Computed values

[r2SCAN+rVV10] NbRhP in Pnma: bulk modulus B = 253 GPa
[r2SCAN+rVV10] AgCuMgSiTe4 in I-4: bulk modulus B = 51 GPa
[r2SCAN meta-GGA] ZrTiInN in P6_3mc, no. 186: bulk modulus B = 146 GPa
[r2SCAN meta-GGA] Sc4GeSe2 in Cmcm, no. 63: bulk modulus B = 83 GPa
[r2SCAN meta-GGA] Ba3Ga3As in Imm2, no. 44: bulk modulus B = 34 GPa
[r2SCAN meta-GGA] MnNi4Zn3 in R-3m, no. 166: bulk modulus B = 164 GPa
[r2SCAN meta-GGA] La2SnO5 in Pnma, no. 62: bulk modulus B = 143 GPa
[r2SCAN meta-GGA] ZrTi4C5 in C2/m: bulk modulus B = 251 GPa
[r2SCAN+rVV10] MgIr2 in Cmcm: bulk modulus B = 226 GPa
[r2SCAN+U+rVV10] Gd2W4O15 in P-1, no. 2: bulk modulus B = 77 GPa
[r2SCAN+rVV10] Fe7Al3 in C2/m, no. 12: bulk modulus B = 154 GPa
[r2SCAN+rVV10] ordered Mg0.75Cd0.25O in Pmn2_1, no. 31: bulk modulus B = 122 GPa
[r2SCAN meta-GGA] Sr3CuZn2 in Pnma, no. 62: bulk modulus B = 26 GPa
[r2SCAN meta-GGA] Sr2CaO3 in P-3m1, no. 164: bulk modulus B = 100 GPa
[r2SCAN meta-GGA] AgHg2AlS4 in I-42m: bulk modulus B = 63 GPa
[r2SCAN meta-GGA] Zr5Si3B in P6_3/mcm, no. 193: bulk modulus B = 141 GPa
[r2SCAN meta-GGA] Fe5Co4Ge in C2/m, no. 12: bulk modulus B = 184 GPa
[r2SCAN meta-GGA] CrAu4 in I4/m, no. 87: bulk modulus B = 144 GPa
[r2SCAN meta-GGA] Li4Sn in R-3m, no. 166: bulk modulus B = 26 GPa
[DFT (PBEsol)] CsCl-type MgRh: bulk modulus B = 129 GPa
[r2SCAN+U] Sr2Co(BO3)2 in C2/m: bulk modulus B = 111 GPa
[r2SCAN meta-GGA] K2PtO2 in Immm, no. 71: bulk modulus B = 63 GPa
[r2SCAN meta-GGA] AuGeTe in P2_13, no. 198: bulk modulus B = 78 GPa
[r2SCAN+rVV10] InSbTe2 in R3m, no. 160: bulk modulus B = 25 GPa